Relaxed structures from a DFT study of an As vacancy near the interface of pseudomorphic In0.5Ga0.5As on InP(001)

They can include metastable forms and reference structures, such as a clean host or a free molecule. Learned potentials proposed many of the starting structures, and made any amorphous part.

A periodic cell (As55Ga24In72P40, charge -3), relaxed in r2SCAN:
191
Lattice="11.8138 0 0 0 11.8138 0 0 0 35.5036" pbc="T T T"
As 4.35 1.589 0.767
As 10.257 1.579 0.767
As 1.507 4.363 0.77
As 7.41 4.356 0.766
As 4.346 7.492 0.77
As 10.254 7.504 0.763
As 1.495 10.268 0.764
As 7.415 10.27 0.769
In 5.878 0.021 2.235
In 11.784 0.018 2.245
In 5.88 5.926 2.234
In 11.788 5.942 2.227
Ga 2.926 2.975 2.26
Ga 8.83 2.966 2.252
Ga 2.912 8.879 2.252
Ga 8.836 8.889 2.264
As 1.575 1.491 3.697
As 7.481 1.482 3.695
As 4.272 4.466 3.697
As 10.18 4.471 3.663
As 1.567 7.401 3.706
As 7.474 7.404 3.687
As 4.249 10.377 3.674
As 10.189 10.366 3.71
In 5.846 8.893 5.15
Ga 2.909 0.013 5.204
Ga 8.832 0.019 5.207
In 5.873 2.97 5.177
In 11.783 2.998 5.157
Ga 2.918 5.932 5.199
Ga 8.836 5.931 5.163
In 11.792 8.891 5.221
As 4.278 1.491 6.632
As 10.184 1.55 6.596
As 1.554 4.466 6.644
As 7.454 4.487 6.601
As 4.272 7.416 6.637
As 10.175 7.386 6.63
As 7.412 10.363 6.599
As 1.537 10.408 6.686
Ga 2.928 2.974 8.114
Ga 8.748 2.957 8.09
In 5.856 5.92 8.124
Ga 2.923 8.904 8.133
Ga 8.767 8.877 8.088
In 5.94 0.107 8.158
In 11.699 0.088 8.197
In 11.78 5.943 8.158
Ga 10.281 10.173 9.441
As 7.703 1.356 9.601
As 1.59 1.521 9.576
As 4.32 4.399 9.575
As 10.208 4.391 9.552
As 1.561 7.436 9.619
As 7.456 7.365 9.561
As 4.353 10.338 9.567
In 6.024 2.858 10.927
Ga 2.96 5.905 11.019
Ga 8.866 5.89 11
Ga 2.963 11.809 11.005
In 11.741 2.887 11.123
In 5.991 8.92 11.116
In 11.737 8.931 11.142
As 7.75 10.427 12.323
As 10.08 1.308 12.361
As 4.391 1.435 12.459
As 1.607 4.414 12.478
As 7.522 4.398 12.474
As 10.226 7.301 12.546
As 4.34 7.374 12.477
As 1.621 10.362 12.542
In 6.049 11.705 13.843
In 11.769 0.084 13.908
Ga 3.002 2.919 13.884
Ga 8.975 2.889 13.851
In 5.936 5.881 13.937
Ga 2.997 8.866 13.928
Ga 8.798 8.853 13.869
In 0.025 5.856 13.993
As 1.637 1.484 15.4
As 7.54 1.482 15.369
As 4.331 4.383 15.401
As 10.227 4.363 15.437
As 1.627 7.403 15.414
As 7.527 7.376 15.423
As 4.381 10.315 15.393
As 10.23 10.287 15.375
Ga 2.977 5.891 16.82
Ga 8.884 5.882 16.834
Ga 3 11.8 16.802
Ga 8.885 11.792 16.788
In 0.036 2.924 16.892
In 5.945 2.916 16.859
In 5.935 8.84 16.89
In 0.008 8.864 16.872
As 4.392 1.37 18.327
As 10.292 1.352 18.324
As 1.564 4.517 18.333
As 7.463 4.501 18.33
As 4.384 7.271 18.333
As 10.294 7.279 18.331
As 1.572 10.425 18.314
As 7.476 10.424 18.326
In 2.977 2.941 19.869
In 8.883 2.931 19.865
In 0.018 5.898 19.919
In 5.926 5.888 19.918
In 2.967 8.849 19.867
In 8.881 8.852 19.871
In 0.024 11.796 19.911
In 5.93 11.799 19.914
P 1.485 1.491 21.39
P 7.393 1.488 21.394
P 4.45 4.399 21.398
P 10.356 4.398 21.39
P 1.483 7.4 21.395
P 7.391 7.397 21.39
P 4.45 10.307 21.39
P 10.362 10.307 21.395
In 2.965 5.9 22.839
In 8.872 5.898 22.835
In 2.966 11.806 22.835
In 8.875 11.805 22.839
In 0.012 2.945 22.876
In 5.921 2.943 22.879
In 0.011 8.852 22.882
In 5.918 8.852 22.876
P 4.431 1.465 24.347
P 10.339 1.467 24.349
P 1.488 4.435 24.347
P 7.396 4.435 24.348
P 4.43 7.374 24.348
P 10.336 7.372 24.348
P 1.49 10.343 24.348
P 7.396 10.341 24.347
In 2.958 2.951 25.818
In 8.865 2.951 25.818
In 0.004 5.904 25.819
In 5.911 5.904 25.818
In 2.957 8.858 25.819
In 8.864 8.857 25.818
In 0.005 11.812 25.82
In 5.911 11.81 25.818
P 1.474 1.48 27.3
P 7.38 1.479 27.299
P 4.43 4.433 27.3
P 10.337 4.433 27.3
P 1.473 7.386 27.3
P 7.38 7.386 27.3
P 4.43 10.34 27.299
P 10.337 10.34 27.3
In 2.95 0.003 28.779
In 8.856 0.003 28.779
In 5.903 2.956 28.779
In 11.81 2.957 28.778
In 2.949 5.91 28.78
In 8.856 5.909 28.779
In 5.902 8.863 28.777
In 11.81 8.863 28.779
P 4.415 1.492 30.252
P 10.322 1.495 30.251
P 1.472 4.431 30.252
P 7.38 4.431 30.252
P 4.415 7.4 30.252
P 10.321 7.398 30.252
P 1.474 10.338 30.252
P 7.378 10.337 30.251
In 5.894 0.007 31.72
In 11.803 0.011 31.716
In 5.896 5.916 31.718
In 11.801 5.915 31.72
In 2.94 2.961 31.759
In 8.849 2.963 31.76
In 2.942 8.87 31.761
In 8.845 8.867 31.757
P 1.453 1.468 33.208
P 7.361 1.468 33.205
P 4.418 4.467 33.203
P 10.326 4.466 33.21
P 1.453 7.375 33.207
P 7.359 7.374 33.209
P 4.419 10.373 33.211
P 10.322 10.375 33.197
In 2.933 0.014 34.733
In 8.841 0.012 34.726
In 5.886 2.967 34.675
In 11.795 2.966 34.683
In 2.935 5.92 34.727
In 8.841 5.921 34.733
In 5.888 8.873 34.684
In 11.789 8.879 34.67

A periodic cell (As55Ga24In72P40, charge -2, net moment 1 μB), relaxed in r2SCAN:
191
Lattice="11.8138 0 0 0 11.8138 0 0 0 35.5036" pbc="T T T"
As 4.351 1.574 0.778
As 10.255 1.57 0.776
As 1.505 4.348 0.779
As 7.413 4.339 0.777
As 4.341 7.483 0.78
As 10.255 7.479 0.776
As 1.495 10.254 0.77
As 7.41 10.254 0.78
In 5.873 0.003 2.245
In 11.781 0.004 2.24
In 5.876 5.909 2.228
In 11.783 5.913 2.24
Ga 2.924 2.959 2.262
Ga 8.83 2.951 2.265
Ga 2.905 8.867 2.258
Ga 8.833 8.866 2.261
As 1.569 1.473 3.702
As 7.486 1.457 3.711
As 10.181 4.444 3.702
As 4.269 4.453 3.701
As 1.555 7.388 3.716
As 7.474 7.379 3.691
As 10.186 10.348 3.708
As 4.236 10.365 3.696
In 5.845 8.867 5.14
Ga 2.896 0.009 5.216
In 5.872 2.953 5.168
In 11.781 2.952 5.184
Ga 2.911 5.917 5.19
Ga 8.829 5.919 5.181
In 11.774 8.876 5.22
Ga 8.833 11.796 5.211
As 4.278 1.483 6.637
As 10.198 1.472 6.646
As 7.463 4.446 6.609
As 1.548 4.452 6.645
As 4.271 7.395 6.63
As 7.404 10.338 6.606
As 10.157 7.397 6.659
As 1.518 10.382 6.703
Ga 8.765 2.923 8.099
Ga 2.932 2.974 8.104
In 5.845 5.882 8.099
In 11.764 5.925 8.141
Ga 8.702 8.834 8.123
Ga 2.941 8.899 8.117
In 5.936 0.093 8.15
In 11.764 0.061 8.281
Ga 10.052 10.292 9.543
As 7.703 1.327 9.604
As 1.613 1.545 9.613
As 4.316 4.389 9.577
As 10.209 4.379 9.551
As 7.408 7.326 9.57
As 1.566 7.427 9.575
As 4.352 10.335 9.565
In 6.036 2.859 10.938
Ga 2.994 0.012 11.008
Ga 2.963 5.911 11.026
Ga 8.857 5.879 10.981
In 11.743 2.906 11.143
In 0.015 8.943 11.108
In 5.983 8.922 11.117
As 7.769 10.435 12.277
As 10.081 1.324 12.359
As 4.401 1.454 12.465
As 1.61 4.434 12.48
As 7.525 4.41 12.474
As 4.335 7.384 12.476
As 10.219 7.357 12.473
As 1.627 10.411 12.54
In 6.08 11.736 13.825
In 11.762 0.114 13.923
Ga 3.007 2.939 13.893
Ga 8.98 2.907 13.853
In 5.937 5.895 13.94
Ga 2.996 8.875 13.926
Ga 8.809 8.885 13.853
In 0.034 5.912 13.961
As 1.642 1.506 15.397
As 7.554 1.5 15.366
As 4.337 4.398 15.4
As 10.236 4.408 15.404
As 1.627 7.429 15.411
As 7.536 7.401 15.398
As 4.396 10.337 15.361
As 10.235 10.301 15.369
Ga 3.011 0.002 16.793
Ga 2.98 5.907 16.818
Ga 8.887 5.907 16.823
Ga 8.891 11.805 16.789
In 5.949 2.928 16.861
In 0.038 2.961 16.878
In 0.009 8.882 16.88
In 5.939 8.859 16.876
As 4.397 1.38 18.319
As 10.299 1.376 18.305
As 1.568 4.536 18.327
As 7.471 4.519 18.314
As 4.391 7.288 18.317
As 10.295 7.292 18.324
As 1.583 10.442 18.302
As 7.479 10.438 18.316
In 0.03 0.002 19.9
In 8.886 2.945 19.86
In 2.978 2.952 19.865
In 0.017 5.911 19.919
In 5.929 5.9 19.909
In 2.972 8.861 19.863
In 8.879 8.864 19.869
In 5.932 11.808 19.913
P 1.489 1.501 21.382
P 7.397 1.499 21.383
P 4.455 4.41 21.385
P 10.359 4.407 21.383
P 1.487 7.411 21.385
P 7.392 7.406 21.382
P 4.453 10.315 21.383
P 10.367 10.322 21.379
In 2.967 -0.001 22.834
In 8.878 -0.001 22.833
In 2.967 5.907 22.835
In 8.872 5.905 22.833
In 0.013 2.952 22.875
In 5.922 2.951 22.875
In 0.012 8.863 22.876
In 5.919 8.857 22.875
P 4.434 1.471 24.341
P 10.341 1.472 24.343
P 1.491 4.44 24.341
P 7.398 4.44 24.343
P 4.432 7.378 24.344
P 10.339 7.378 24.34
P 1.491 10.348 24.343
P 7.399 10.346 24.34
In 0.005 0 25.818
In 2.958 2.953 25.816
In 8.865 2.953 25.817
In 0.004 5.907 25.816
In 5.911 5.906 25.817
In 2.957 8.86 25.817
In 8.864 8.86 25.816
In 5.912 11.813 25.815
P 1.476 1.48 27.299
P 7.382 1.479 27.298
P 4.431 4.433 27.299
P 10.338 4.434 27.298
P 1.474 7.387 27.299
P 7.382 7.386 27.298
P 4.431 10.341 27.298
P 10.338 10.339 27.299
In 2.949 0.001 28.779
In 8.856 0 28.779
In 5.902 2.953 28.778
In 11.809 2.954 28.777
In 2.949 5.907 28.779
In 8.855 5.907 28.779
In 5.902 8.86 28.777
In 11.808 8.861 28.779
P 4.415 1.488 30.255
P 10.323 1.488 30.254
P 1.473 4.426 30.255
P 7.38 4.426 30.255
P 4.415 7.395 30.255
P 10.321 7.395 30.255
P 1.473 10.334 30.255
P 7.378 10.332 30.254
In 5.893 0 31.72
In 11.8 0.002 31.721
In 5.893 5.908 31.72
In 11.8 5.907 31.72
In 2.939 2.955 31.761
In 8.847 2.955 31.76
In 2.94 8.862 31.761
In 8.844 8.86 31.76
P 1.453 1.459 33.215
P 7.36 1.458 33.212
P 4.418 4.457 33.214
P 10.325 4.457 33.214
P 1.452 7.365 33.212
P 7.358 7.364 33.216
P 4.418 10.364 33.215
P 10.32 10.365 33.21
In 2.932 0.003 34.734
In 8.836 0.002 34.732
In 5.885 2.953 34.679
In 11.792 2.956 34.684
In 2.931 5.91 34.731
In 8.838 5.907 34.734
In 5.884 8.862 34.685
In 11.787 8.862 34.675

A periodic cell (As55Ga24In72P40, charge -1), relaxed in r2SCAN:
191
Lattice="11.8138 0 0 0 11.8138 0 0 0 35.5036" pbc="T T T"
As 4.376 1.534 0.814
As 10.29 1.517 0.786
As 1.528 4.313 0.808
As 7.451 4.298 0.807
As 10.284 7.441 0.811
As 4.377 7.453 0.8
As 1.554 10.21 0.816
As 7.419 10.226 0.82
In 5.912 5.881 2.239
Ga 2.945 2.917 2.288
Ga 8.867 2.88 2.275
In 11.807 5.868 2.28
Ga 2.981 8.832 2.316
Ga 8.864 8.841 2.284
In 5.869 11.768 2.303
In 11.812 11.767 2.256
As 1.606 1.403 3.735
As 7.52 1.396 3.749
As 10.224 4.341 3.725
As 4.309 4.416 3.709
As 7.511 7.345 3.714
As 1.595 7.36 3.737
As 10.214 10.318 3.743
As 4.296 10.309 3.833
Ga 8.861 5.837 5.141
In 0.004 2.848 5.229
In 5.898 2.905 5.166
Ga 2.964 5.891 5.184
In 0.017 8.859 5.239
In 6.003 8.851 5.273
Ga 2.865 11.759 5.314
Ga 8.867 11.754 5.268
As 1.633 4.363 6.612
As 7.466 4.426 6.61
As 10.248 7.255 6.571
As 4.293 7.398 6.638
As 4.345 1.414 6.662
As 10.231 1.388 6.75
As 7.678 10.223 6.816
As 1.389 10.411 6.854
Ga 2.966 2.904 8.097
Ga 8.853 2.978 8.056
In 0.053 5.846 8.065
In 5.872 5.898 8.093
Ga 2.892 8.874 8.087
In 5.966 11.742 8.119
Ga 9.179 8.671 8.312
In 11.415 11.725 8.673
As 1.575 1.475 9.546
As 7.519 1.515 9.529
As 4.272 4.436 9.546
As 10.215 4.433 9.547
As 7.483 7.332 9.549
As 1.511 7.444 9.544
As 4.292 10.33 9.553
In 11.232 8.995 10.327
Ga 9.137 0.201 10.886
In 0.061 3.022 11.011
In 5.881 2.96 11.016
Ga 8.832 5.896 11.022
Ga 2.933 5.987 10.995
In 5.963 8.909 10.985
Ga 2.875 11.786 11.014
As 1.359 10.23 12.213
As 10.23 7.479 12.332
As 7.654 10.455 12.304
As 4.294 1.451 12.448
As 4.331 7.438 12.44
As 10.296 1.593 12.537
As 7.465 4.445 12.484
As 1.622 4.511 12.48
Ga 2.853 8.927 13.763
Ga 8.877 8.917 13.819
In 5.982 0.026 13.861
Ga 2.968 2.974 13.892
Ga 8.854 3.02 13.935
In 0.003 6.031 13.873
In 5.89 5.956 13.945
In 0.056 11.782 13.872
As 7.517 7.477 15.343
As 4.294 10.344 15.27
As 1.599 1.519 15.356
As 7.517 1.529 15.386
As 4.308 4.43 15.386
As 10.23 4.505 15.355
As 1.609 7.475 15.362
As 10.221 10.344 15.355
Ga 2.984 0.033 16.763
Ga 8.872 0.018 16.8
In 11.811 2.996 16.833
Ga 2.945 5.945 16.792
Ga 8.864 5.976 16.796
In 5.874 8.905 16.817
In 5.911 2.98 16.879
In 11.812 8.905 16.863
As 4.369 1.399 18.298
As 10.28 1.415 18.283
As 1.539 4.555 18.287
As 7.463 4.569 18.287
As 4.368 7.319 18.283
As 10.278 7.329 18.305
As 1.565 10.473 18.278
As 7.434 10.456 18.278
In 2.951 2.978 19.849
In 8.865 2.982 19.849
In 2.955 8.887 19.848
In 0.014 0.032 19.885
In 5.912 0.02 19.902
In 5.908 5.935 19.893
In 11.813 5.929 19.9
In 8.849 8.893 19.852
P 1.476 1.521 21.367
P 7.383 1.521 21.362
P 4.441 4.429 21.359
P 10.348 4.427 21.368
P 1.475 7.426 21.361
P 7.378 7.426 21.367
P 4.441 10.333 21.367
P 10.351 10.344 21.352
In 2.956 0.015 22.829
In 8.866 0.018 22.824
In 2.955 5.923 22.826
In 8.86 5.923 22.829
In 0.002 2.968 22.87
In 5.907 2.97 22.864
In 5.907 8.875 22.871
In 11.812 8.879 22.86
P 4.43 1.48 24.332
P 10.336 1.48 24.334
P 1.488 4.449 24.332
P 7.392 4.447 24.332
P 4.427 7.385 24.334
P 10.336 7.389 24.33
P 1.485 10.354 24.331
P 7.396 10.357 24.33
In 0.001 0.004 25.817
In 5.909 0.005 25.816
In 2.955 2.959 25.816
In 8.86 2.958 25.817
In 0.001 5.913 25.816
In 5.907 5.912 25.817
In 2.953 8.866 25.816
In 8.861 8.867 25.815
P 1.479 1.477 27.298
P 7.387 1.476 27.3
P 4.435 4.43 27.299
P 10.343 4.43 27.298
P 1.479 7.384 27.299
P 7.386 7.384 27.297
P 4.436 10.337 27.298
P 10.342 10.337 27.299
In 0 2.947 28.786
In 5.907 2.949 28.785
In 2.954 5.902 28.786
In 8.86 5.901 28.785
In 0 8.856 28.785
In 5.908 8.855 28.785
In 2.952 11.808 28.786
In 8.861 11.808 28.787
P 4.428 1.475 30.263
P 10.335 1.473 30.267
P 1.487 4.412 30.265
P 7.392 4.413 30.265
P 4.429 7.38 30.266
P 10.335 7.38 30.263
P 1.484 10.32 30.267
P 7.395 10.317 30.267
In 0 5.892 31.732
In 5.906 5.891 31.738
In 5.906 11.799 31.731
In 11.81 11.796 31.742
In 2.955 2.938 31.775
In 8.859 2.938 31.774
In 2.954 8.846 31.774
In 8.864 8.841 31.776
P 1.475 1.434 33.234
P 7.378 1.433 33.231
P 4.439 4.431 33.239
P 10.346 4.433 33.23
P 1.475 7.34 33.231
P 7.382 7.339 33.236
P 4.439 10.342 33.231
P 10.347 10.33 33.243
In -0.001 2.931 34.699
In 5.907 2.924 34.707
In 0.011 8.829 34.714
In 5.909 8.84 34.699
In 2.95 5.883 34.755
In 8.863 5.879 34.754
In 2.953 11.788 34.754
In 8.846 11.778 34.75

A periodic cell (As55Ga24In72P40, charge -1), relaxed in r2SCAN:
191
Lattice="11.8138 0 0 0 11.8138 0 0 0 35.5036" pbc="T T T"
As 4.353 1.522 0.797
As 10.269 1.509 0.764
As 1.517 4.283 0.785
As 7.431 4.296 0.776
As 4.359 7.44 0.772
As 10.274 7.409 0.814
As 1.501 10.209 0.772
As 7.407 10.204 0.806
Ga 8.847 2.887 2.24
In 5.887 5.862 2.217
Ga 2.921 8.816 2.243
In 11.779 11.757 2.244
Ga 2.923 2.897 2.283
In 11.785 5.803 2.273
Ga 8.846 8.816 2.277
In 5.855 11.755 2.274
As 1.56 1.403 3.731
As 7.488 1.428 3.696
As 10.214 4.282 3.743
As 4.292 4.396 3.7
As 1.605 7.297 3.678
As 7.493 7.303 3.696
As 4.206 10.31 3.732
As 10.185 10.309 3.728
Ga 8.862 5.804 5.141
In 0.015 8.783 5.136
In 5.856 8.807 5.118
In 5.883 2.903 5.171
Ga 2.938 5.844 5.188
Ga 8.815 11.799 5.204
In 11.777 2.782 5.309
Ga 2.846 11.758 5.271
As 10.198 7.296 6.534
As 4.275 1.452 6.647
As 1.577 4.373 6.65
As 7.493 4.373 6.635
As 4.304 7.336 6.625
As 7.429 10.294 6.557
As 1.431 10.296 6.742
As 10.231 1.232 6.834
Ga 9.138 9.088 7.95
Ga 8.904 2.919 8.079
In 11.809 5.918 8.06
In 5.986 5.957 8.111
Ga 2.912 8.822 8.054
In 5.874 11.745 8.064
Ga 2.888 2.88 8.154
In 11.195 10.978 8.469
As 1.429 1.276 9.377
As 7.65 7.532 9.428
As 7.481 1.47 9.53
As 10.227 4.434 9.544
As 4.309 4.461 9.511
As 4.265 10.321 9.544
As 1.537 7.435 9.57
In 11.808 9.279 10.79
Ga 2.908 0.084 10.947
In 0.1 2.931 10.886
Ga 8.899 6.02 10.936
In 5.95 8.866 10.91
In 5.91 3.031 11.014
Ga 2.957 5.95 10.986
Ga 8.693 0.318 11.287
As 10.309 7.579 12.303
As 4.324 1.514 12.442
As 1.594 4.466 12.434
As 7.544 4.528 12.433
As 4.358 7.419 12.441
As 10.315 1.599 12.534
As 1.655 10.408 12.496
As 7.501 10.368 12.457
In 0.024 6.043 13.831
Ga 2.972 3.006 13.886
Ga 8.888 3.079 13.927
In 5.933 5.954 13.937
Ga 3.005 8.906 13.895
Ga 8.927 8.902 13.873
In 0.053 0.027 13.978
In 5.91 0.073 13.95
As 1.634 1.567 15.405
As 7.539 1.572 15.38
As 4.331 4.447 15.385
As 10.271 4.534 15.363
As 1.634 7.457 15.371
As 7.545 7.469 15.37
As 4.346 10.355 15.405
As 10.234 10.355 15.399
Ga 2.983 0.051 16.826
Ga 8.884 0.057 16.817
Ga 2.975 5.95 16.81
Ga 8.889 5.976 16.817
In 0.024 3.037 16.867
In 5.927 3.001 16.888
In 0.033 8.898 16.879
In 5.954 8.908 16.89
As 4.393 1.421 18.323
As 10.302 1.442 18.297
As 1.57 4.58 18.32
As 7.479 4.579 18.305
As 4.394 7.327 18.303
As 10.3 7.336 18.322
As 1.569 10.476 18.311
As 7.484 10.486 18.321
In 0.016 0.043 19.907
In 5.926 0.032 19.926
In 2.969 2.989 19.875
In 8.876 2.992 19.868
In 0.017 5.943 19.925
In 5.924 5.94 19.915
In 2.975 8.891 19.868
In 8.884 8.902 19.881
P 1.487 1.528 21.379
P 7.398 1.531 21.38
P 4.457 4.438 21.38
P 10.361 4.436 21.381
P 1.491 7.437 21.381
P 7.396 7.436 21.378
P 4.455 10.341 21.381
P 10.369 10.354 21.381
In 2.963 0.019 22.84
In 8.872 0.023 22.843
In 2.965 5.927 22.842
In 8.87 5.928 22.841
In 0.01 2.972 22.882
In 5.918 2.974 22.883
In 0.014 8.884 22.881
In 5.918 8.878 22.883
P 4.436 1.483 24.34
P 10.344 1.485 24.343
P 1.495 4.452 24.34
P 7.402 4.454 24.341
P 4.437 7.391 24.342
P 10.344 7.393 24.339
P 1.496 10.361 24.343
P 7.402 10.36 24.34
In 0.003 0.005 25.825
In 5.91 0.005 25.824
In 2.957 2.958 25.823
In 8.864 2.959 25.824
In 0.003 5.912 25.823
In 5.911 5.912 25.824
In 2.958 8.866 25.823
In 8.864 8.866 25.823
P 1.48 1.476 27.301
P 7.387 1.477 27.299
P 4.437 4.43 27.299
P 10.344 4.429 27.301
P 1.481 7.383 27.299
P 7.387 7.383 27.299
P 4.436 10.337 27.301
P 10.343 10.337 27.3
In 5.904 2.944 28.784
In 11.809 2.941 28.787
In 2.951 5.898 28.785
In 8.856 5.895 28.785
In 5.902 8.849 28.785
In 11.811 8.85 28.783
In 2.947 11.803 28.787
In 8.856 11.805 28.785
P 4.422 1.47 30.256
P 10.328 1.466 30.264
P 1.481 4.408 30.257
P 7.387 4.407 30.261
P 4.423 7.376 30.262
P 10.33 7.374 30.255
P 1.478 10.312 30.261
P 7.385 10.315 30.256
In 5.896 5.881 31.731
In 11.803 5.881 31.723
In 5.894 11.79 31.723
In 11.798 11.781 31.734
In 2.945 2.93 31.763
In 8.848 2.928 31.771
In 2.942 8.835 31.77
In 8.849 8.834 31.758
P 1.464 1.423 33.212
P 7.364 1.421 33.221
P 4.426 4.421 33.224
P 10.335 4.425 33.219
P 1.459 7.328 33.221
P 7.373 7.334 33.218
P 4.427 10.334 33.219
P 10.325 10.316 33.226
In 5.886 2.91 34.693
In 11.799 2.91 34.678
In 2.932 5.865 34.74
In 8.849 5.874 34.737
In 5.895 8.828 34.682
In 11.787 8.805 34.695
In 2.934 11.778 34.737
In 8.83 11.763 34.739

A periodic cell (As55Ga24In72P40, charge +3), relaxed in r2SCAN:
191
Lattice="11.8138 0 0 0 11.8138 0 0 0 35.5036" pbc="T T T"
As 10.28 1.548 0.728
As 4.371 1.557 0.748
As 1.536 4.313 0.742
As 7.439 4.312 0.744
As 10.282 7.449 0.742
As 4.37 7.46 0.74
As 1.538 10.221 0.738
As 7.436 10.22 0.735
In 5.895 5.88 2.148
In 0.014 11.807 2.136
In 5.913 11.798 2.145
Ga 2.954 2.94 2.204
Ga 8.854 2.911 2.181
In 0.004 5.88 2.153
Ga 2.949 8.836 2.192
Ga 8.847 8.824 2.178
As 10.216 4.392 3.637
As 4.309 10.341 3.645
As 10.21 10.338 3.614
As 1.603 1.435 3.665
As 7.504 1.434 3.666
As 4.303 4.433 3.666
As 1.604 7.337 3.658
As 7.504 7.331 3.651
In 11.794 8.849 5.031
In 0.002 2.928 5.097
In 5.899 2.932 5.092
Ga 8.836 5.821 5.068
Ga 2.95 5.886 5.126
In 5.887 8.823 5.065
Ga 2.982 11.808 5.107
Ga 8.871 11.767 5.073
As 10.254 7.295 6.51
As 10.17 1.442 6.615
As 4.325 1.464 6.605
As 1.589 4.406 6.596
As 7.489 4.398 6.596
As 4.316 7.37 6.593
As 1.61 10.263 6.556
As 7.483 10.339 6.587
Ga 8.553 8.493 7.703
In 0.301 0.263 7.811
Ga 2.984 2.971 8.05
Ga 8.864 2.978 8.078
In 5.897 5.883 8.05
In 11.806 5.858 8.066
Ga 2.988 8.85 8.056
In 5.877 11.786 8.09
As 7.485 1.489 9.53
As 4.321 4.429 9.546
As 10.216 4.422 9.548
As 1.622 7.35 9.493
As 4.29 10.328 9.548
As 1.632 1.532 9.607
As 7.488 7.385 9.565
Ga 2.995 0.016 11.022
In 11.812 3.007 11.048
Ga 2.98 5.896 11.029
Ga 8.86 5.88 11
In 5.877 8.884 11.024
In 5.893 2.983 11.055
In 0.295 8.612 11.304
Ga 8.558 0.372 11.383
As 4.319 1.481 12.503
As 1.592 4.475 12.502
As 7.487 4.477 12.498
As 4.322 7.383 12.492
As 10.169 7.4 12.476
As 1.612 10.438 12.534
As 7.481 10.35 12.506
As 10.264 1.551 12.582
In 5.887 0.038 14.049
Ga 2.951 2.978 13.955
Ga 8.84 3.038 14.007
In 0 5.935 14.019
In 5.899 5.93 14.024
Ga 2.978 8.873 13.97
Ga 8.869 8.904 14.002
In 11.8 0.016 14.09
As 1.607 1.545 15.443
As 7.507 1.544 15.442
As 4.305 4.412 15.432
As 1.602 7.445 15.43
As 7.503 7.443 15.432
As 4.308 10.32 15.45
As 10.217 4.451 15.458
As 10.21 10.319 15.476
Ga 2.951 0.027 16.887
Ga 8.849 0.035 16.896
Ga 2.954 5.923 16.872
Ga 8.854 5.949 16.895
In 0.004 2.984 16.969
In 5.898 2.979 16.969
In 0.013 8.87 16.981
In 5.91 8.878 16.973
As 4.359 7.296 18.349
As 4.362 1.393 18.357
As 10.27 1.401 18.354
As 1.548 4.56 18.355
As 7.45 4.557 18.352
As 10.27 7.304 18.367
As 1.548 10.463 18.357
As 7.447 10.465 18.359
In 2.95 2.972 19.927
In 8.856 2.976 19.927
In 2.954 8.875 19.927
In 8.857 8.884 19.932
In 5.901 0.019 19.982
In 11.811 0.021 19.975
In 5.902 5.924 19.975
In 11.812 5.922 19.982
P 1.469 1.516 21.406
P 7.376 1.517 21.406
P 4.437 4.42 21.406
P 10.343 4.419 21.408
P 1.47 7.423 21.407
P 7.374 7.422 21.405
P 4.436 10.325 21.408
P 10.345 10.332 21.407
In 2.95 0.011 22.874
In 8.858 0.013 22.874
In 5.904 2.965 22.916
In 11.811 2.963 22.917
In 2.951 5.918 22.874
In 8.857 5.919 22.873
In 5.905 8.87 22.917
In 11.812 8.873 22.916
P 4.423 1.476 24.353
P 10.33 1.476 24.355
P 1.482 4.446 24.353
P 7.389 4.447 24.354
P 4.423 7.383 24.354
P 10.33 7.384 24.352
P 1.482 10.353 24.354
P 7.39 10.354 24.353
In 5.904 0.004 25.832
In 11.811 0.004 25.833
In 2.95 2.958 25.831
In 8.857 2.958 25.832
In 5.904 5.911 25.832
In 11.811 5.911 25.831
In 2.951 8.864 25.832
In 8.857 8.865 25.831
P 1.475 1.478 27.299
P 7.382 1.477 27.299
P 4.431 4.431 27.299
P 10.338 4.431 27.299
P 1.474 7.384 27.299
P 7.382 7.385 27.298
P 4.431 10.338 27.299
P 10.338 10.338 27.299
In 5.904 2.951 28.768
In 11.811 2.951 28.769
In 2.951 5.904 28.769
In 8.857 5.904 28.768
In 5.904 8.857 28.768
In 11.811 8.858 28.768
In 2.951 11.811 28.769
In 8.858 11.811 28.769
P 4.424 1.479 30.244
P 10.331 1.478 30.245
P 1.482 4.416 30.244
P 7.389 4.416 30.244
P 4.424 7.386 30.245
P 10.33 7.385 30.242
P 1.482 10.323 30.243
P 7.389 10.322 30.244
In 2.951 2.944 31.727
In 8.857 2.943 31.726
In 5.904 5.896 31.685
In 11.811 5.898 31.684
In 8.857 8.847 31.726
In 2.95 8.851 31.726
In -0.001 11.804 31.686
In 5.904 11.805 31.684
P 1.471 1.44 33.193
P 7.375 1.44 33.192
P 4.436 4.441 33.193
P 10.343 4.442 33.189
P 1.469 7.346 33.191
P 7.376 7.345 33.193
P 10.345 10.343 33.19
P 4.435 10.35 33.19
In 5.902 2.937 34.624
In 11.813 2.942 34.619
In 5.899 8.843 34.618
In 11.811 8.841 34.624
In 2.949 5.89 34.675
In 8.855 5.885 34.675
In 2.955 11.801 34.676
In 8.857 11.791 34.667
